First-principles data

At the RPBE level, diffusion of the substitutional Nb–Al-vacancy pair along the Σ3 (112)[1-10] STGB of CsCl-type IrAl (remark: not checked against measurements) shows a migration barrier (along [11-1]) of 3.62 eV.

According to PBEsol on r²SCAN geometries, diffusion of interstitial Pt in TiSi (titanium monosilicide) in Pnma (lattice constants b < c < a) (remark: not checked against measurements) has a migration barrier (along [010]) of 1.79 eV, a migration barrier (in all three dimensions) of 1.95 eV, a solution energy at the highest saddle (against bulk Pt) of 4.71 eV, an energy of the true interstitial above the lowest form, where it takes a host atom's site of 0.09 eV and a migration barrier as a true interstitial, never resting on a host atom's site of 1.70 eV.

At the PBEsol on r²SCAN geometries level, Re migration by the vacancy mechanism in Ni2Al3 in P-3m1 (on Al's site, paired with a vacancy of Al) (remark: not checked against measurements; activation energies built on it missed their lab check) shows a migration barrier (within the (001) plane) of 1.51 eV, a upper bound on the migration barrier (in all three dimensions) of 1.76 eV and a top of the highest hop in which the guest moves (above the lowest guest-vacancy pair) of 1.51 eV.

At the r2SCAN meta-GGA level, diffusion of the pair of substitutional C and a vacancy on Si sites in bulk fluorite NiSi2 (remark: not checked against measurements; the defect's lowest form includes an antisite, and might come apart) shows a migration barrier of 1.43 eV.

At the DFT (PBEsol) level, diffusion of the pair of substitutional Cu and a vacancy on N sites along the Σ13 (510)[001] symmetric tilt grain boundary in rock-salt TiN (remark: not checked against measurements; a path might leave an antisite behind) shows a migration barrier (along [1-50]) of 5.61 eV, a migration barrier in the easiest direction minus the bulk's of -0.27 eV and a migration barrier in the easiest direction minus the bulk's, plus the segregation energy of -4.31 eV.

At the optB86b-vdW on r²SCAN geometries level, diffusion of interstitial W in Ni3Si (trinickel silicide) in Pm-3m (remark: not checked against measurements) shows a migration barrier (in all three dimensions) of 1.55 eV and a solution energy at the highest saddle (against bulk W) of 6.19 eV.

According to RPBE on r²SCAN geometries, diffusion of interstitial Fe in Ta2C (tantalum hemicarbide) in P-3m1 (remark: not checked against measurements) has a migration barrier (within the (001) plane) of 2.58 eV, a upper bound on the migration barrier (in all three dimensions) of 3.61 eV and a solution energy at the highest saddle (against bulk Fe) of 6.77 eV.

At the RPBE on r²SCAN geometries level, diffusion of interstitial Pd in W2N (ditungsten nitride) in I41/amd (remark: not checked against measurements; the host's order may not be its lowest; a lower, disordered structure isn't counted) shows a migration barrier (within the (001) plane) of 2.08 eV, a migration barrier (in all three dimensions) of 2.36 eV and a solution energy at the highest saddle (against bulk Pd) of 7.14 eV.